Computed values

Q: What does r2SCAN+rVV10 give for Cu6Sn2SiS9 (C2)?
A: The ρ is 4.58 g cm⁻³, the energy above the lowest-energy combination of other phases is 30 meV atom⁻¹ and the cohesive energy per atom is 4.02 eV/atom.

Q: What does r2SCAN+U give for barium cuprate (BaCuO$_{2}$) (#131)?
A: The ρ is 6.40 g cm⁻³.

Q: What does r2SCAN+rVV10 give for cubic antiperovskite Sr3SiO (Pm-3m)?
A: The ρ is 4.04 g cm⁻³, the energy above the lowest-energy combination of other phases is 12 meV atom⁻¹ and the cohesive energy per atom is 4.22 eV/atom.

Task: estimate the r2SCAN result for BaZr$_{2}$Si$_{8}$N$_{14}$ (#156).
Answer: ρ 4.21 g cm⁻³, energy above the lowest-energy combination of other phases 68 meV atom⁻¹ and cohesive energy per atom 6.07 eV/atom

Q: What does r2SCAN+rVV10 give for NaLiSr$_{4}$BiAsTe$_{2}$ (#59)?
A: The ρ is 4.82 g cm⁻³, the energy above the lowest-energy combination of other phases is 55 meV atom⁻¹ and the cohesive energy per atom is 3.52 eV/atom.

Q: What does r2SCAN give for Hf6BiTe (P4/mmm)?
A: The ρ is 13.23 g cm⁻³, the energy above the lowest-energy combination of other phases is 84 meV atom⁻¹, the cohesive energy per atom is 5.55 eV/atom and the Fermi-level density of states is 0.79 per eV per atom.

Q: What does r2SCAN+rVV10 give for Li4Ag5CuCd4In10S24 (P1)?
A: The ρ is 4.41 g cm⁻³, the energy above the lowest-energy combination of other phases is 8 meV atom⁻¹ and the cohesive energy per atom is 3.54 eV/atom.

Q: What does r2SCAN give for Sm$_{3}$ReO$_{8}$ (#14)?
A: The ρ is 8.27 g cm⁻³ and the energy above the lowest-energy combination of other phases is -104 meV atom⁻¹.

Task: estimate the r2SCAN result for MgPtSi (#189).
Answer: ρ 8.62 g cm⁻³, cohesive energy per atom 4.74 eV/atom and Fermi-level density of states 0.312 per eV per atom

Task: estimate the r2SCAN result for Ba$_{2}$Y$_{2}$O$_{5}$ (#12).
Answer: ρ 5.66 g cm⁻³, energy above the lowest-energy combination of other phases 56 meV atom⁻¹ and cohesive energy per atom 6.29 eV/atom

Task: estimate the r2SCAN+rVV10 result for Hf2In2N (P-3m1).
Answer: ρ 11.11 g cm⁻³, energy above the lowest-energy combination of other phases 129 meV atom⁻¹, cohesive energy per atom 5.54 eV/atom and Fermi-level density of states 0.50 per eV per atom

Task: estimate the r2SCAN+rVV10 result for RbPb$_{2}$BiSe$_{4}$ (#160).
Answer: ρ 6.94 g cm⁻³, energy above the lowest-energy combination of other phases 8 meV atom⁻¹ and cohesive energy per atom 3.33 eV/atom

Task: estimate the r2SCAN+rVV10 result for yellow-phase rubidium tin iodide.
Answer: ρ 4.52 g cm⁻³, energy above the lowest-energy combination of other phases 15 meV atom⁻¹ and cohesive energy per atom 2.74 eV/atom

Task: estimate the r2SCAN result for Nb$_{3}$Au$_{2}$ (#139) (NM calculation).
Answer: ρ 12.63 g cm⁻³, cohesive energy per atom 5.39 eV/atom and Fermi-level density of states 0.683 per eV per atom

Task: estimate the r2SCAN+D4 result for V$_{2}$O$_{5}$·H$_{2}$O (#1).
Answer: ρ 3.16 g cm⁻³ and energy above the lowest-energy combination of other phases 61 meV atom⁻¹

Q: What does HSEsol give for CaCu16Be7SnSi7Te32 (P-42m)?
A: The ρ is 5.67 g cm⁻³ and the energy above the lowest-energy combination of other phases is 44 meV atom⁻¹.

Task: estimate the r2SCAN+rVV10 result for Cs$_{2}$CuVTe$_{4}$ (#70).
Answer: ρ 4.95 g cm⁻³, energy above the lowest-energy combination of other phases 7 meV atom⁻¹ and cohesive energy per atom 3.32 eV/atom

Task: estimate the r2SCAN+rVV10 result for Sc$_{2}$Ta$_{2}$W$_{3}$Re$_{2}$ (#107).
Answer: ρ 15.11 g cm⁻³, energy above the lowest-energy combination of other phases 247 meV atom⁻¹, cohesive energy per atom 7.34 eV/atom and Fermi-level density of states 1.00 per eV per atom

Q: What does r2SCAN+U give for BaLa$_{15}$Ni$_{8}$O$_{32}$ (#1)?
A: The ρ is 6.96 g cm⁻³ and the energy above the lowest-energy combination of other phases is 7 meV atom⁻¹.

Task: estimate the r2SCAN result for LuB$_{3}$C$_{3}$ (#189).
Answer: ρ 5.27 g cm⁻³, energy above the lowest-energy combination of other phases 48 meV atom⁻¹ and cohesive energy per atom 6.86 eV/atom

Q: What does r2SCAN+rVV10 give for CdZnPBr (#33)?
A: The ρ is 4.60 g cm⁻³, the energy above the lowest-energy combination of other phases is 45 meV atom⁻¹ and the cohesive energy per atom is 2.50 eV/atom.

Q: What does r2SCAN give for LiSiB6 (Imma)?
A: The ρ is 2.32 g cm⁻³, the energy above the lowest-energy combination of other phases is 82 meV atom⁻¹ and the cohesive energy per atom is 5.55 eV/atom.

Q: What does r2SCAN give for CoNi$_{3}$Pt$_{2}$ (#13)?
A: The ρ is 13.90 g cm⁻³, the energy above the lowest-energy combination of other phases is 42 meV atom⁻¹, the cohesive energy per atom is 5.08 eV/atom and the Fermi-level density of states is 0.86 per eV per atom.

Q: What does r2SCAN give for ordered Mg$_{0.5}$Zn$_{0.5}$Te (#122)?
A: The ρ is 4.58 g cm⁻³, the energy above the lowest-energy combination of other phases is 14 meV atom⁻¹ and the cohesive energy per atom is 2.73 eV/atom.